Simulation summary

1. reaction BCl₂(OSiH₃)(g) + e⁻ → BCl₂⁺(g) + SiH₃O(g) + 2e⁻: PBE0-D3(BJ)//ωB97X-D3(BJ) (remark: not checked against measurements) thermodynamic threshold (T = 0 K) 13.63 eV
2. L10 ZnPt: r2SCAN+rVV10//rev-vdW-DF2 (remark: not checked against measurements) Gibbs free energy of formation at 200 °C (harmonic approximation) -0.611 eV atom⁻¹, Gibbs free energy of formation at 300 °C (harmonic approximation) -0.607 eV atom⁻¹, Gibbs free energy of formation at 400 °C (harmonic approximation) -0.604 eV atom⁻¹
3. the gas-phase ion-pair formation e⁻ + AlMe2(hfac) → AlMe2⁺ + hfac⁻ + e⁻, hfac: hexafluoroacetylacetonato: r2SCAN-D4//ωB97X-D3(BJ) (remark: not checked against measurements) thermodynamic threshold (T = 0 K) 8.13 eV
4. otherwise H-covered Si(001)-2×1, band of the antisymmetric deformation of CH3 bonded to Ge (2 modes per cell) at the reacting site after the step SiH3CH3(g) → SiH3* + CH3* (at neighbouring atoms of two dimers in one row (bare Ge and bare Ge)), 2.4 nm² cell: r2SCAN+rVV10 (remark: the product may have lower forms) intensity-weighted band centre (harmonic) 1441 1/cm, harmonic band position after H → D exchange 1042 1/cm
5. clean Si(001)-(2×1) with one C substituted at the closest like top-layer site that is not bonded to the reaction site, reaction PH3(g) → PH2* + H* (dissociative adsorption) at the two atoms of one dimer (bare Si and bare Si), 2.36 nm² surface cell: r2SCAN+rVV10 r(P-Si), bond formed, in the product geometry 2.27 Å, r(H-Si), bond formed, in the product geometry 1.49 Å
6. Ir(CH₂CHCH₂)(CO)₃/Si₃H₈ thermal ALD process for IrSi on Si-terminated IrSi(011) (b < a < c), doses: 10 Pa for 2 s then 100 Pa for 10 s, with 5 s purges: a mean-field microkinetic model on optB88-vdW//rev-vdW-DF2 (worse than guessing on published processes) (remark: this model missed its lab check; growth from the precursor alone may be false; the model has no sink for the precursor's carbon, so any that stays limits growth; unlimited, CVD-like growth from an endless supply of gas, off the film's composition, with solid C favoured) net Ir loading per cycle at T = 400 °C 640 atoms/nm², net Si loading per cycle at T = 400 °C 1100 atoms/nm²
7. gas-phase dissociation Ru(allyl)I(CO)2⁻ → Ru(allyl)(CO)2 + I⁻: ωB97M-V//ωB97X-D3(BJ) (remark: not checked against measurements) dissociation energy at 0 K 1.19 eV
8. BuOH adsorbed on dried amorphous SiO2, with strained, exposed Si and 1.4 free OH per nm², coverage 0.69 × 10¹⁴ cm⁻², molecular state: RPBE-D3//r2SCAN+rVV10 (remark: the same calculation in r2SCAN+rVV10 missed its lab check; one small patch, and a learned potential made the glass; the surface is metastable, as it has a lower form) adsorption energy, negative when adsorption is favourable -1.37 eV
9. reaction Ru(acac)3(g) + Al(CH3)3(g) + 1/2 H2(g) → RuAl(s) + Hacac(g) + 1/2 CH3CHCHC(CH3)O(g) + 3/2 CH3CCC(CH3)O(g) + 3/2 HCHO(g) + 3/2 CH4(g) + 1/2 H2O(g), Hacac: acetylacetone (enol), acac: acetylacetonate: ωB97M-V with measured sublimation enthalpies and rev-vdW-DF2's formation energy of the solid (remark: this method missed its lab check) ΔH_r at 298 K 1.98 eV
10. amorphous In-Ga-Zn oxide (In:Ga:Zn = 4:1:1), O atom (neighbours Ga at 1.81 Å (which has 4 O), Ga at 1.87 Å (4 O), Zn at 1.95 Å (4 O)), defect-free, quenched sample 2, 1 eV broadening, energy scale calibrated to ZnO's measured peak: r2SCAN with a full core hole (remark: such values missed their lab check; a learned potential made the glass) leading-edge position of the O K-edge XAS at σ_abs = 0.25 Mb 532.75 eV, O K-edge XAS centroid (528–548 eV) 538.71 eV, O K-edge XAS peak position (only peak) 536.5 eV
11. a-InGaZnO₄ cooled at a rate of 3 × 10¹² K/s, O atom (bonded to 1 In, 2 Ga and 1 Zn; 3.76 Å from the defect) at an O vacancy (charge 0; the missing O was bonded to 3 Ga; nearest metals Ga at 1.7 Å, Ga at 1.9 Å, Ga at 2.4 Å, Ga at 2.8 Å and Zn at 3.3 Å): LAK on r2SCAN geometries (remark: such values missed their lab check; a learned potential made the glass) ¹⁷O quadrupole coupling constant (C_Q) -3.51 MHz
12. 3R-molybdenum disulfide, S-site Ge (Ge(S)), substitutional site 3a, coordination number 3 with Mo ligands, mean bond length at the site 2.40 Å: DD-RSH-CAM no-phonon line energy for hole trapping by the defect in charge state -2 0.84 eV, lattice relaxation energy for hole capture by the -2 charge state 0.12 eV, ⟨ħω⟩ (h⁺ capture, initial q = -2) 22 meV, lower limit of the Huang-Rhys parameter for hole capture at q = -2 5.2, classical barrier height E_b for nonradiative h⁺ capture at q = -2 1.13 eV, PL peak position for radiative hole capture by the -2 charge state 0.72 eV
13. bare TiN(100), 1,2,4-triazole adsorbed, 1.16 nm² cell: transition-state theory on r2SCAN+rVV10 (remark: not checked against measurements) Arrhenius parameter E_a of molecular desorption at 250 °C 1.04 eV, base-10 logarithm of the Arrhenius A factor for non-dissociative desorption in s⁻¹ at 250 °C 16.9, log10 of the rate coefficient for molecular desorption in s⁻¹ at 150 °C 4.4, log10 of the rate coefficient for molecular desorption in s⁻¹ at 250 °C 6.8, log10 of the rate coefficient for molecular desorption in s⁻¹ at 350 °C 8.4, log10 of the rate coefficient for molecular desorption in s⁻¹ at 450 °C 9.5
14. hexacoordinate site on the (100) face of ScF₃, reaction Sc* + 3 F* + 3 Sn(acac)2(g) → Sc vacancy + Sc(acac)3(g) + 3 SnF(acac)(g) at a top Sc atom (originally bonded to 6 F), 1.62 nm² surface cell: rev-vdW-DF2//r2SCAN+rVV10 (remark: r2SCAN+rVV10 missed its lab check on which materials etch; includes a rearrangement of the surface; the vacancy's form may be peculiar to r2SCAN+rVV10) overall energy of reaction per atom etched 2.58 eV
15. SiO on the Al/Ir-terminated (110) surface of IrAl: detailed balance with unit sticking on r2SCAN+rVV10//rev-vdW-DF2 (remark: the same calculation in rev-vdW-DF2 missed its lab check on binding energies; a pose that displaces a surface atom is lower) common logarithm of the desorption rate coefficient k_des in s⁻¹ at 200 °C -18.2, common logarithm of the desorption rate coefficient k_des in s⁻¹ at 300 °C -12.3, common logarithm of the desorption rate coefficient k_des in s⁻¹ at 400 °C -8.1
16. 2H-WS₂ (space group P63/mmc) with Br replacing 2.08% of the S atoms (7.7×10²⁰ cm⁻³), layered bulk, periodic dopants (q = 0), undoped r2SCAN+rVV10 cell, w/o SOC: r2SCAN on r2SCAN+rVV10 geometries (remark: not checked against measurements; its carriers are neither clearly free nor bound) shift of the lowest split CBM level upon doping -0.215 eV, spectral weight carried by the lowest level arising from the conduction-band-edge splitting 30 %, shift of the second-lowest split CBM level upon doping -0.095 eV, spectral weight of the first excited sublevel of the split conduction band minimum (CBM) 13 %, energy shift upon doping of the third-lowest level of the split conduction band minimum -0.050 eV, spectral weight of the third-lowest level into which the conduction band edge splits 24 %